amorphous In-Zn-O with In:Zn = 1:5, O atom (bonded to 1 In and 3 Zn; 3.10 Å from the defect) at an O vacancy (charge +2; the missing O was bonded to 2 In and 2 Zn; nearest metals In at 2.2 Å, Zn at 2.2 Å, In at 2.4 Å, Zn at 2.5 Å and Zn at 3.2 Å) / LAK on r2SCAN geometries (remark: such values missed their lab check; a learned potential made the glass; the structure isn't a minimum in HSE06) / ¹⁷O C_Q: -2.93 MHz
amorphous In-Ga-Zn oxide (In:Ga:Zn = 2:1:3), O atom (bonded to 2 In and 1 Zn at 1.97 to 2.10 Å), defect-free, quenched sample 3 / LAK on r2SCAN geometries (remark: such values missed their lab check; a learned potential made the glass) / ¹⁷O C_Q: 4.05 MHz
amorphous In-Ga-O with In:Ga = 1:1, O atom (bonded to 1 In and 2 Ga; to 2 In and 2 Ga without the defect; 2.91 Å from the defect) at interstitial H (charge -1; as a hydroxyl; nearest metals Ga at 2.3 Å, Ga at 2.6 Å, In at 2.6 Å, Ga at 2.6 Å and In at 2.7 Å) / r²SCAN (remark: such values missed their lab check; a learned potential made the glass; metals trap two of the electrons, and in HSE06 such forms are almost never as stable as charge +1; includes a lasting rearrangement of the glass) / ¹⁷O C_Q: 5.25 MHz / quadrupolar asymmetry parameter ηQ: 0.49
amorphous Ga-Zn-O with Ga:Zn = 2:1, O atom (bonded to 2 Ga and 1 Zn at 1.83 to 2.02 Å), no defects, quench #6 / r2SCAN with semicore states (remark: such values missed their lab check; a learned potential made the glass) / ¹⁷O C_Q: 6.20 MHz